| Formula | Symmetry | System | Method | Remark | Result |
|---|---|---|---|---|---|
| diamond cubic Si | Fd-3m | vacancy of Si next to a vacancy of Si, charge +1, spin 1/2, about C2h symmetry, nucleus: Si with 4 Si at 2.36 Å, 5.88 Å from the atom with the most spin, mean of 2 alike | HSE | the ground state is unsure; not the lowest state that a search found | net spin on the atom (in its Voronoi cell) 0.008 electrons; net s spin on the atom (in its PAW sphere) 0.001 electrons; net p spin on the atom (in its PAW sphere) 0.002 electrons |
| non-crystalline Al2O3 with 7.2 surface OH groups per square nanometer | - | reaction Mo(MeCp)(CO)2(NO) → Mo(MeCp)(CO)(NO)* + CO (Mo(MeCp)(CO)2(NO) = dicarbonyl(methylcyclopentadienyl)(nitrosyl)molybdenum) at a full inhibitor layer of bis(dimethylamino)dimethylsilane (bound by SiMe2(NMe2)2 + H* → SiC4H12N* + C2H7N; 1.8 per nm²), less one molecule per cell,, 1.11 nm² cell | r2SCAN+rVV10 | an unconfirmed saddle; one patch of a glass that a learned potential made; the slab has a lower form | Bader charge of the reacting O atom at the transition state -1.36 e; Bader charge of the reacting Mo atom at the transition state 1.70 e; Bader charge of the reacting C atom at the transition state 1.11 e |
| reaction Ti(CH3)Cp2* → TiCp2* + CH3* on Al-terminated Al3Ti(110) | - | - | harmonic transition-state theory on rev-vdW-DF2 | this method missed its lab check on barriers; only an estimate, as no saddle converged | log10 of the forward rate constant in s⁻¹ (200 °C) 10.3; log10 of the forward rate constant in s⁻¹ (300 °C) 10.8; log10 of the forward rate constant in s⁻¹ (400 °C) 11.1 |
| ZnO:Zr (P6₃mc) with [Zr] = 5.9×10²⁰ cm⁻³ (1.39% of Zn sites) | - | periodic array of neutral dopants, at the undoped r2SCAN lattice, no spin-orbit coupling | LAK on r2SCAN geometries | not checked against measurements | shift of the valence band edge on doping (aligned at the host's cores) -0.009 eV; spectral weight kept by the valence band edge 92 %; share of the valence band edge on Zr 0.0 %; shift of the conduction band edge on doping (aligned at the host's cores) -0.015 eV; spectral weight kept by the conduction band edge 98 %; share of the conduction band edge on Zr 0.6 % |
| gaseous PH2(tBu) | - | name: (tert-butyl)phosphine | CCSD(T)//ωB97X-D3(BJ) | not checked against measurements | adiabatic ionization energy 8.63 eV |
| Ni(CH3C(O)CHC(CH2)O)(ads) on NiSi(111) terminated by a mixed Ni/Si layer | - | - | rev-vdW-DF2 | this method missed its lab check | formation energy (against Ni(s), CH4(g), H2O(g) and H2(g)) 3.52 eV |
| monoclinic (P21/c) Hf0.5Zr0.5O2 with Ca on 3.12% of the cation sites and compensating vacancies on 1.56% of the O sites | - | stress-free, one quasi-random Zr16Hf15CaO63 cell | DFT-LDA | - | mean static permittivity (at fixed strain) 18.2; lowest principal static permittivity (at fixed strain) 15.0; middle principal static permittivity (at fixed strain) 19.1; highest principal static permittivity (at fixed strain) 20.6 |
| H-saturated Si(001)-(2×1) surface | - | reaction SiH3CH3(g) + H* → SiH2CH3* + H2(g) (exchange with a surface group; the two bonds swap partners) at a surface Ge atom next to Si, 2.36 nm² cell | rev-vdW-DF2//r2SCAN+rVV10 | not checked against measurements | activation barrier (from the adsorbed state) 1.83 eV; transition-state energy (relative to the separated reactants) 1.57 eV; overall barrier (largest rise from any state to a later one, desorption included) 1.83 eV |
| uncovered (111) face of rhodium | - | Mo atom (bonded to 6 F, and to Rh of the surface) of intact adsorbed MoF6, coverage 1.01 per nm² | PBEsol ΔSCF on r2SCAN+rVV10 geometries | its lab check passed, but had no case like this; its calibration, in a metal, may not carry over; less sure for a transition metal in a compound | core-level Mo 3d5/2 binding energy (from the Fermi level, calibrated to one measured line) 230.64 eV |
| isolated Mo adatom on two pseudomorphic W layers grown on Mo(110) | - | - | transition-state theory on PBEsol with r2SCAN+rVV10's prefactor | not checked against measurements; the added element's arrangement is assumed | rate per path of hopping in the easiest direction (25 °C) 0.056 s⁻¹; rate per path of hopping in the easiest direction (100 °C) 30 s⁻¹; rate per path of hopping in the easiest direction (250 °C) 37000 s⁻¹; rate per path of hopping in the easiest direction (400 °C) 2e+06 s⁻¹ |
| dissociation of adsorbed RuOF into adsorbed RuO and F on B-precovered Ru(0001) (23.6 B atoms per nm²) | - | 1.02 nm² cell | r2SCAN+rVV10//rev-vdW-DF2 | the same calculation in rev-vdW-DF2 missed its lab check on clean surfaces' barriers; the layer has a lower arrangement that the search missed; the surface itself rearranges; the search may have missed a lower arrangement of the layer; only an estimate, as no saddle converged | energy of the transition state less that on the clean surface, both relative to the gas -2.43 eV |
| InGaZnO4 in the amorphous phase | - | In atom (bonded to 5 O at 2.05 to 2.19 Å), defect-free, quenched sample 3 | LAK on r2SCAN geometries | such values missed their lab check, which had only other elements; a learned potential made the glass; the sign means little, as η is near 1 | quadrupole coupling C_Q of ¹¹⁵In 114 MHz |
| initially unpassivated aluminum (110) surface with bromine adsorbed to an areal density of 2.2 atoms/nm² | - | 0.90 nm² cell | r2SCAN+rVV10 | from a provisional projection | mean Br-Al ICOHP (added Br bonded to 1 Al) -6.15 eV; mean Br-Al bond order ICOBI (added Br bonded to 1 Al) 0.85 |
| gas-phase dissociative ionization e⁻ + SnMe2Et → SnMeEt + CH3⁺ + 2 e⁻ | - | - | CCSD(T)//ωB97X-D3(BJ) | not checked against measurements | thermochemical threshold energy at 0 K 11.46 eV |
| wurtzite AlN(0001) capacitor with short-circuited Cu(001) electrodes | - | 8 cation planes thick, fcc Cu strained to fit the film, abrupt single-domain model, at the interface that the polarization points toward | r2SCAN+rVV10 | not checked against measurements; the electrode is strained by up to 6.4% | areal density of contacts from the film's Al to the electrode's Cu 31.2 per nm²; shortest length of contacts from the film's Al to the electrode's Cu 2.58 Å; mean length of contacts from the film's Al to the electrode's Cu 2.73 Å |
| Ti5Si3 (pentatitanium trisilicide) | P63/mcm, no. 193 | O interstitial migration, in the fastest direction, along [001], under 1 bar each of H2O and H2, as if the solution stayed dilute and no compound formed | RPBE + harmonic transition-state theory on rescaled r2SCAN geometries and vibrations | not checked against measurements; beyond the dilute limit, so only a formal value | log10 of the permeability in atoms/(m s) (100 °C) 25.2; log10 of the permeability in atoms/(m s) (400 °C) 22.7; log10 of the permeability in atoms/(m s) (800 °C) 21.7 |